Computed values

| crystal | system | theory | remark | segregation energy at the most stable site, relative to the most stable site in bulk Rh (negative = bound) [eV] |
|---|---|---|---|---|
| Al at the [1$\bar{1}$0]-tilt Σ11 (113) symmetric grain boundary in fcc Rh | solute concentration per unit boundary area: 1.19 nm⁻² | RPBE | the same calculation in r2SCAN missed its lab check | -0.10 |